Computed values

- Ga2TeSe [P3m1]: MACE-MPA-0+D3(BJ) (machine-learned potential) C44 13.27 GPa, Voigt-Reuss-Hill Poisson ratio ν_VRH 0.250
- TiMoN2 [P-6m2]: PET-OMAD-S (machine-learned potential) C44 179.4 GPa
- TiTaRu4Al2 [R-3m]: PET-OMAD-S (machine-learned potential) C44 116.6 GPa, Voigt-Reuss-Hill Poisson ratio ν_VRH 0.278, longitudinal wave speed c_L in a polycrystal 6.024 km s⁻¹, transverse elastic wave velocity in the polycrystal 3.342 km s⁻¹, Debye temperature derived from elastic moduli 460.0 K
- AuYS2 [P3m1]: PET-OMat-S (machine-learned potential) C44 12.08 GPa, Voigt-Reuss-Hill Poisson ratio ν_VRH 0.395, longitudinal wave speed c_L in a polycrystal 3.311 km s⁻¹, transverse elastic wave velocity in the polycrystal 1.382 km s⁻¹, Debye temperature derived from elastic moduli 159.9 K
- Si7C4Ge3 [R3m]: PET-OMat-S (machine-learned potential) C44 60.36 GPa
- KYCdN2 [P-4m2]: GGA-PBEsol C44 4.85 GPa, Voigt-Reuss-Hill Poisson ratio ν_VRH 0.303
- FeCo2Pt3 [P4/mmm]: MACE-MPA-0 (machine-learned potential) C44 128.1 GPa